Calculated properties

| crystal | case | functional | remark | principal value of A(⁶⁹Ga) closest to zero [MHz] | ⁶⁹Ga principal hyperfine coupling constant (second largest in magnitude) [MHz] | largest-magnitude principal value of the ⁶⁹Ga hyperfine tensor [MHz] |
|---|---|---|---|---|---|---|
| gallium arsenide | palladium-for-gallium substitution, charge 0, spin 3/2, about Td symmetry, nucleus: Ga with 4 As at 2.45 Å, 6.92 Å from the atom with the most spin, mean of 12 alike | DFT-HSE06 | the ground state is unsure; the isotropic part lacks core polarization | 0.45 | 0.45 | 0.93 |
| beta-gallium oxide | calcium–iron defect pair (Ca$_{\mathrm{Ga}}$–Fe$_{\mathrm{Ga}}$), charge -1, spin 5/2, on the Ga site with 6 O at a mean 2.00 Å and the Ga site with 6 O at a mean 2.00 Å, about C1 symmetry, nucleus: Ga with 4 O at 1.80 to 1.86 Å, 3.33 Å from the atom with the most spin | DFT-HSE06 | the isotropic part lacks core polarization | 11.1 | 11.7 | 14.9 |